First-principles data

## SiH (0001) (#164)
band alignment (HSE06, as a correction to r2SCAN+rVV10) results
HER driving force of conduction-band electrons at pH 7 from HSE06: 1.19 eV
OER driving force of photogenerated holes at pH 7 from HSE06: 0.32 eV
minimum HSE06 band-edge margin of the lowest-energy surface for straddling the water redox potentials at neutral pH: 0.32 eV

## Ba3SrHf4O12 (#139)
DFT-HSE06 results
theoretical band gap E_g: 5.21 eV

## VWSn (P4/nmm)
DFT-r2SCAN results
magnetic moment: 0.48 Bohr magnetons per atom

## monoclinic NiP2
DFT-r2SCAN results
shear modulus: 76 GPa
elastic modulus: 188 GPa

## Rb2SnTe3 (#12)
DFT-HSE06 results
theoretical lowest direct bandgap: 1.41 eV

## Y7InN7 (#123)
DFT-r2SCAN results
area-averaged γ of the equilibrium crystal shape (ECS): 0.67 J m-2
largest {hkl} Wulff area fraction: 58 %
degree of flatness of the equilibrium particle shape: 2.93
elongation of the equilibrium crystal habit: 1
ECS sphericity: 0.72
5 nm particle formation energy: -1.653 eV/atom

## Ti8O15 (10-2) (#12)
DFT-r2SCAN results
surface energy γ: 0.86 J m-2

## ZrPd6Zn (101) (#123)
DFT-r2SCAN results
surface energy γ: 1.79 J m-2